## orthorhombic ordered LaCuAl0.5Ga2.5 [Amm2, orthorhombic], +1.2% uniaxial strain along [001]
r2SCAN+D3(BJ)-ATM results
density of states within about 0.2 eV of the Fermi level: 0.315 states/eV per atom
energy relative to the unstrained cell: 0.992 meV/atom
uniaxial stress, positive in tension: 1.234 GPa